crystal  space group  system  functional  remark  surface formation energy [J m⁻²]
Sm2MnCo3Si4 (001)  P-4m2  -  DFT (r2SCAN)  -  1.73
CoGa2 (111)  P4/mmm  -  DFT (r2SCAN)  -  1.30
As9F (0001)  P-3  -  r2SCAN+rVV10  -  0.13
TaCoB  P-62m  (11-21) surface  DFT (r2SCAN)  -  3.15
Zr3O (11-22)  P6_222  -  DFT (r2SCAN)  -  1.93
InGaSnGe2Te  Pmma  (012) surface  r2SCAN+rVV10  -  0.70
CdBr3Cl2 (1-10)  P-1  -  r2SCAN+rVV10  -  0.19
TaVC (0001)  P3m1  -  DFT (r2SCAN)  -  2.88
CsGeI3  R3m  (11-20) surface  DFT (r2SCAN)  -  0.08
BaC3P3O9NH10 (100)  P-1  -  DFT (r2SCAN)  -  0.28
MnFe2B (301)  Pnma  -  DFT (PBEsol)  -  3.23
NiAs-type MnO  P63/mmc  (20-21) surface  r2SCAN+U  -  1.13
Fe3AlO6 (111)  Ia-3  -  r2SCAN+U  -  1.02
cyclododecasulfur (sulfur)  -  (111) surface  r2SCAN+rVV10  -  0.14
Ca3As2  R-3c  (01-12) surface  DFT (r2SCAN)  -  0.58
Ni2Pd4In (110)  Cmmm  -  DFT (PBEsol)  -  1.85
MgNiCr4S8  I-4m2  (211) surface  DFT (r2SCAN)  may be polar  0.87
La6Cr6O17 (101)  C2  -  r2SCAN+U  may be polar  1.63
K3BaNb2Mo2O12  Fdd2  (011) surface  DFT (PBEsol)  -  0.95
Zr3VPd4Pb4  P-43m  (210) surface  DFT (r2SCAN)  -  1.41
MgAl2SiN4 (010)  Pmn2_1  -  r2SCAN+rVV10  -  2.33
Zr3N (11-22)  P6_322  -  DFT (r2SCAN)  -  2.09
Be4VO5  P3m1  (01-12) surface  r2SCAN+U  may be polar  1.68
CsNbN2  Fd-3m  (331) surface  DFT (r2SCAN)  may be polar  1.33
chromium dihydride (100)  I4/mmm  -  DFT (r2SCAN)  -  0.89
MgTi4V7O16 (01-15)  R-3m  -  r2SCAN+U  -  1.76
half-Heusler VNiSb (110)  -  -  r2SCAN+rVV10  -  1.43
LuScVFe3 (11-20)  R3m  -  DFT (r2SCAN)  -  2.04
Cu4Ti3S6 (10-2)  P2_1/m  -  DFT (r2SCAN)  -  0.47
MgGaNOF6 (011)  Ima2  -  DFT (r2SCAN)  may be polar  0.52
V4Fe8Ga3Si  Pm-3m  (110) surface  DFT (r2SCAN)  -  2.27
Gd3InO6 (12-32)  R-3  -  DFT (r2SCAN)  -  1.34